Simulation summary

Pb3Sn3Se2S4 (space group P1) by BEEF-vdW (remark: doubtful) → electron effective mass 0.30 m_e